1. Tl3I2Br in Immm: r2SCAN+rVV10 modulus of rigidity (G) 6.4 GPa, Young's modulus 17.4 GPa, Poisson's ratio 0.35, density 6.56 g/cm^3, hydrostatic bulk modulus 19.4 GPa, universal anisotropy index (5G_V/G_R + K_V/K_R − 6) 13
2. Ga3Zr5O in P6_3/mcm, No. 193: DFT-r2SCAN modulus of rigidity (G) 81.7 GPa, Young's modulus 204 GPa, Poisson's ratio 0.25, density 7.08 g/cm^3, hydrostatic bulk modulus 135 GPa, universal anisotropy index (5G_V/G_R + K_V/K_R − 6) 0.04
3. AgIn3Se5 in P1: r2SCAN+rVV10 modulus of rigidity (G) 15.3 GPa, Young's modulus 40.1 GPa, Poisson's ratio 0.31, density 5.59 g/cm^3, hydrostatic bulk modulus 35.0 GPa, universal anisotropy index (5G_V/G_R + K_V/K_R − 6) 1.4
4. ZnAgLaAs2 in P3m1, No. 156: DFT-r2SCAN modulus of rigidity (G) 17.8 GPa, Young's modulus 49.3 GPa, Poisson's ratio 0.39, density 6.72 g/cm^3, hydrostatic bulk modulus 73.8 GPa, universal anisotropy index (5G_V/G_R + K_V/K_R − 6) 9.8
5. In2Pt4Pd2B in I4/mmm, No. 139: DFT-r2SCAN modulus of rigidity (G) 30.1 GPa, Young's modulus 85.8 GPa, Poisson's ratio 0.43, density 14.8 g/cm^3, hydrostatic bulk modulus 196 GPa, universal anisotropy index (5G_V/G_R + K_V/K_R − 6) 3.4
6. BaNbP2O8 in C2/m, No. 12: DFT-r2SCAN modulus of rigidity (G) 33.9 GPa, Young's modulus 86.4 GPa, Poisson's ratio 0.27, density 3.97 g/cm^3, hydrostatic bulk modulus 55.0 GPa, universal anisotropy index (5G_V/G_R + K_V/K_R − 6) 0.99
7. Zr8C4O in P-4m2: DFT-r2SCAN modulus of rigidity (G) 106 GPa, Young's modulus 263 GPa, Poisson's ratio 0.24, density 6.40 g/cm^3, hydrostatic bulk modulus 166 GPa, universal anisotropy index (5G_V/G_R + K_V/K_R − 6) 0.13
8. Ba2NbO3N in Immm: DFT-r2SCAN modulus of rigidity (G) 61.3 GPa, Young's modulus 157 GPa, Poisson's ratio 0.28, density 6.27 g/cm^3, hydrostatic bulk modulus 118 GPa, universal anisotropy index (5G_V/G_R + K_V/K_R − 6) 0.71
9. La2FePdO6 in C2/m: r2SCAN+U modulus of rigidity (G) 49.0 GPa, Young's modulus 133 GPa, Poisson's ratio 0.36, density 7.03 g/cm^3, hydrostatic bulk modulus 157 GPa, universal anisotropy index (5G_V/G_R + K_V/K_R − 6) 1.7
10. Ni3Cr2B6 in Amm2, No. 38: DFT-r2SCAN modulus of rigidity (G) 154 GPa, Young's modulus 383 GPa, Poisson's ratio 0.24, density 6.63 g/cm^3, hydrostatic bulk modulus 244 GPa, universal anisotropy index (5G_V/G_R + K_V/K_R − 6) 0.21
11. Co5Mg2SiB2 in P4/mbm, No. 127: DFT-r2SCAN modulus of rigidity (G) 133 GPa, Young's modulus 329 GPa, Poisson's ratio 0.24, density 6.42 g/cm^3, hydrostatic bulk modulus 209 GPa, universal anisotropy index (5G_V/G_R + K_V/K_R − 6) 0.03
12. Ni3Cu4Zn in C2/m: DFT-r2SCAN modulus of rigidity (G) 67.4 GPa, Young's modulus 180 GPa, Poisson's ratio 0.33, density 9.20 g/cm^3, hydrostatic bulk modulus 179 GPa, universal anisotropy index (5G_V/G_R + K_V/K_R − 6) 1.7
13. ZnZr6Mg in P4/mmm, No. 123: DFT-r2SCAN modulus of rigidity (G) 44.6 GPa, Young's modulus 114 GPa, Poisson's ratio 0.28, density 6.16 g/cm^3, hydrostatic bulk modulus 87.4 GPa, universal anisotropy index (5G_V/G_R + K_V/K_R − 6) 0.33
14. NdS in Fm-3m: DFT-r2SCAN modulus of rigidity (G) 41.3 GPa, Young's modulus 108 GPa, Poisson's ratio 0.31, density 6.15 g/cm^3, hydrostatic bulk modulus 92.8 GPa, universal anisotropy index (5G_V/G_R + K_V/K_R − 6) 3.8; vs measured: density = 6.36 g/cm³ (cubic, theoretical density)
15. RhRuNbGe in I-4m2, No. 119: DFT-r2SCAN modulus of rigidity (G) 63.6 GPa, Young's modulus 175 GPa, Poisson's ratio 0.38, density 10.4 g/cm^3, hydrostatic bulk modulus 243 GPa, universal anisotropy index (5G_V/G_R + K_V/K_R − 6) 2.5
16. Rh2YSi in Cmcm, No. 63: DFT-r2SCAN modulus of rigidity (G) 53.3 GPa, Young's modulus 144 GPa, Poisson's ratio 0.35, density 7.64 g/cm^3, hydrostatic bulk modulus 156 GPa, universal anisotropy index (5G_V/G_R + K_V/K_R − 6) 0.44
17. Ga3Pd2La in P6/mmm, No. 191: DFT-r2SCAN modulus of rigidity (G) 50.3 GPa, Young's modulus 131 GPa, Poisson's ratio 0.31, density 8.47 g/cm^3, hydrostatic bulk modulus 112 GPa, universal anisotropy index (5G_V/G_R + K_V/K_R − 6) 0.03
18. Rh4RuHf5 in P4/mmm, No. 123: DFT-r2SCAN modulus of rigidity (G) 37.0 GPa, Young's modulus 104 GPa, Poisson's ratio 0.41, density 13.6 g/cm^3, hydrostatic bulk modulus 194 GPa, universal anisotropy index (5G_V/G_R + K_V/K_R − 6) 2.7
19. C17H12ClNO in P-1, No. 2: r2SCAN+rVV10 modulus of rigidity (G) 4.3 GPa, Young's modulus 11.6 GPa, Poisson's ratio 0.34, density 1.47 g/cm^3, hydrostatic bulk modulus 10.9 GPa, universal anisotropy index (5G_V/G_R + K_V/K_R − 6) 5.3
20. ScPdAuAl in F-43m: DFT-r2SCAN modulus of rigidity (G) 24.1 GPa, Young's modulus 68.2 GPa, Poisson's ratio 0.42, density 9.31 g/cm^3, hydrostatic bulk modulus 135 GPa, universal anisotropy index (5G_V/G_R + K_V/K_R − 6) 0.25
21. tantalum dioxyfluoride in Imma, No. 74: DFT-r2SCAN modulus of rigidity (G) 88.3 GPa, Young's modulus 229 GPa, Poisson's ratio 0.30, density 6.35 g/cm^3, hydrostatic bulk modulus 184 GPa, universal anisotropy index (5G_V/G_R + K_V/K_R − 6) 3.2; vs measured: TaO2F (Pm-3m): bulk modulus = 36 GPa
22. IrLa2Ba in R3m, No. 160: DFT-r2SCAN modulus of rigidity (G) 8.8 GPa, Young's modulus 23.2 GPa, Poisson's ratio 0.32, density 6.18 g/cm^3, hydrostatic bulk modulus 20.0 GPa, universal anisotropy index (5G_V/G_R + K_V/K_R − 6) 1.2
23. Ni5Sc4Sr in P4/mmm, No. 123: DFT-r2SCAN modulus of rigidity (G) 39.6 GPa, Young's modulus 104 GPa, Poisson's ratio 0.31, density 5.52 g/cm^3, hydrostatic bulk modulus 92.0 GPa, universal anisotropy index (5G_V/G_R + K_V/K_R − 6) 0.17
24. AlV3Zr2 in R-3m, No. 166: DFT-r2SCAN modulus of rigidity (G) 48.5 GPa, Young's modulus 126 GPa, Poisson's ratio 0.30, density 5.74 g/cm^3, hydrostatic bulk modulus 103 GPa, universal anisotropy index (5G_V/G_R + K_V/K_R − 6) 0.46